We ran DFT (r2SCAN) on Re3B (Cmcm) and found that its bare Drude plasma energy is 5.19 eV, its minimum unscreened plasma energy over polarizations is 4.00 eV, its percentage of solar radiation absorbed by an opaque slab is 37 %, its T_lum (film thickness 10 nm) is 14 %, its hyperbolic bandwidth is 0.00 eV and its average imaginary part of the interband relative permittivity (800–2500 nm) is 49.

We ran DFT (r2SCAN) on La2IrPd3Ge4 (P-4m2) and found that its reflectivity for light of wavelength 450 nm is 44 %, its reflectivity for light of wavelength 550 nm is 46 %, its reflectivity for light of wavelength 633 nm is 55 % and its reflectivity for light of wavelength 650 nm is 55 %.